Computed values

1. PbTiO3/NaTaxSb1−xO3 (x = 0.5) heterojunction, strained to GdScO3 (001): a dielectric-dependent hybrid with spin–orbit coupling (remark: this method failed a lab check: barrier for electrons) conduction band lineup (NaTa0.5Sb0.5O3 measured from PbTiO3) 0.888 eV